DFT results

HSE06 with spin-orbit coupling where it matters, averaged at 300 K, over all directions run on C4 Mg1 Si4 (R-3m, #166) finished: HSE06 mean hole effective mass m_h* = 0.50 mₑ
HSE06 with spin-orbit coupling where it matters, averaged at 300 K, over all directions run on Cd2 S1 Te1 (P-4m2, #115) finished: HSE06 mean hole effective mass m_h* = 0.40 mₑ
HSE06 with spin-orbit coupling where it matters, averaged at 300 K run on Cs3KSe4 (cesium potassium selenide) (Immm, #71) finished: HSE06 mean hole effective mass m_h* = 3.07 mₑ
HSE06 with spin-orbit coupling where it matters, averaged at 300 K, over all directions run on Ba2Mg3CdAs4 (barium magnesium cadmium arsenide) (P-4m2, #115), carriers: both finished: HSE06 mean hole effective mass m_h* = 0.60 mₑ
HSE06 with spin-orbit coupling where it matters, averaged at 300 K, over all directions run on Hg3TeI4 (Cc) finished: HSE06 mean hole effective mass m_h* = 1.14 mₑ
HSE06 with spin-orbit coupling where it matters, averaged at 300 K, over all directions run on PbFCl-type ZrOS finished: HSE06 mean hole effective mass m_h* = 0.60 mₑ
HSE06 with spin-orbit coupling where it matters, averaged at 300 K, over all directions run on RuSiSe (Pmn21) finished: HSE06 mean hole effective mass m_h* = 0.45 mₑ
HSE06 with spin-orbit coupling where it matters, averaged at 300 K run on β-Mg3As2 (P-3m1) finished: HSE06 mean hole effective mass m_h* = 0.30 mₑ
HSE06 with spin-orbit coupling where it matters, averaged at 300 K, over all directions run on As2 O1 Sr4 (I4/mmm, #139) finished: HSE06 mean hole effective mass m_h* = 0.81 mₑ
HSE06 with spin-orbit coupling where it matters, averaged at 300 K, over all directions run on Be3 F4 H2 (C2, #5) finished: HSE06 mean hole effective mass m_h* = 2.32 mₑ
HSE06 with spin-orbit coupling where it matters, averaged at 300 K, over all directions run on HgZnBe2Te4 (mercury zinc beryllium telluride) (I-4, #82) finished: HSE06 mean hole effective mass m_h* = 0.44 mₑ
HSE06 with spin-orbit coupling where it matters, averaged at 300 K, over all directions run on Ca2 Ge1 O7 Te1 (Imma, #74), carriers: both finished: HSE06 mean hole effective mass m_h* = 1.87 mₑ
HSE06 with spin-orbit coupling where it matters, averaged at 300 K run on Dy2 Ge2 O7 (Fd-3m, #227) (remark: without spin-orbit coupling) finished: HSE06 mean hole effective mass m_h* = 2.33 mₑ
HSE06 with spin-orbit coupling where it matters, averaged at 300 K run on SnTe (tin telluride) (R3m, #160) finished: HSE06 mean hole effective mass m_h* = 0.07 mₑ [measured: SnTe (cubic, Fm-3m): hole mass 0.13 m_e (first valence band)]
HSE06 with spin-orbit coupling where it matters, averaged at 300 K run on Tl2LaBr5 (thallium lanthanum bromide) (Pnma, #62), carriers: holes finished: HSE06 mean hole effective mass m_h* = 0.58 mₑ
HSE06 with spin-orbit coupling where it matters, averaged at 300 K, over all directions run on Ge1 Se1 (R-3m, #166), carriers: holes finished: HSE06 mean hole effective mass m_h* = 0.49 mₑ